formula	case	theory	remark	absolute value of C_Q(¹⁷O), averaged over the 4 sites with 1 In + 2 Ga coordination [MHz]	size of the quadrupole coupling C_Q of ¹⁷O (mean over the 7 sites where it's bonded to 1 In, 1 Ga and 1 Zn) [MHz]
amorphous InGaZnO4 of low density (5.53 g/cm³)	O atom (of those within 4 Å) whose 1s level changes most at an O vacancy (charge 0)	LAK on r2SCAN geometries	such values missed their lab check; a learned potential made the glass; some sites may ionize in a larger cell; some sites include a lasting rearrangement of the glass	4.89	3.96